Simulation summary

Crystal; Case; Functional; Remark; Binding energy to a neighbouring Ta vacancy (positive if they attract) [eV]
K on Ta's site in amorphous TaC; mean over sites; RPBE on r2SCAN geometries; "not checked against measurements; a learned potential made the glass; some hops differ from the host atom's; sites were chosen for an easy hop of the host's atom"; 1.57